First-principles data

* Ca₂Ru₂O₇ (Fd3̄m): DFT-r2SCAN formation energy -2.0 eV per atom
* La₃BiO₇ (Cmcm): r2SCAN+rVV10 formation energy -3.0 eV per atom
* double perovskite barium magnesium tungstate: r2SCAN+rVV10 formation energy -3.1 eV per atom
* Ni₃Cu (I4/mmm): DFT-r2SCAN formation energy 0.0 eV per atom
* SrCaLaBiO6 (Pc): r2SCANh formation energy -2.6 eV per atom
* Ag3AuO2 (R-3m): DFT-r2SCAN formation energy -0.1 eV per atom
* YTi₂O₅ (Pmn2₁): r2SCAN+U formation energy -3.4 eV per atom
* YRu₂SiC (Cmcm): DFT-r2SCAN formation energy -0.7 eV per atom